Computed values

* Ba3LaAg4 (P4/mmm), (110) surface, 8.3 Å film: r2SCAN meta-GGA mean distance to the nearest neighbour 3.317 Å, distance between the film's outermost nuclei 5.921 Å, shortest distance between two atoms 3.086 Å